DFT results

[r2SCAN] amorphous InGaZnO₄ with a low mass density of 4.75 g cm⁻³, Ga atom (bonded to 4 O; 3.39 Å from the defect) at an O vacancy holding one H (charge +1; as H on metal; the missing O was bonded to 1 In and 2 Ga; nearest metals In at 2.0 Å, Ga at 2.7 Å, Ga at 2.9 Å, Zn at 3.2 Å and Zn at 3.3 Å) (remark: such values missed their lab check; a learned potential made the glass; includes a lasting rearrangement of the glass): nuclear quadrupole coupling constant C_Q of ⁷¹Ga = -14.3 MHz, electric-field-gradient (EFG) asymmetry η = 0.72
[transition-state theory on rev-vdW-DF2//r²SCAN+rVV10] a-SiO₂ slab with 4.1 surface OH per nm², ethanol adsorbed, 1.45 nm² surface unit cell (remark: not checked against measurements; one patch of a glass that a learned potential made; the slab has a lower form): activation energy for molecular desorption from the Arrhenius equation at 250 °C = 0.88 eV, log10(k_des/s⁻¹) for molecular desorption at 150 °C = 6.5, log10(k_des/s⁻¹) for molecular desorption at 250 °C = 8.5, log10(k_des/s⁻¹) for molecular desorption at 350 °C = 9.9, log10(k_des/s⁻¹) for molecular desorption at 450 °C = 10.8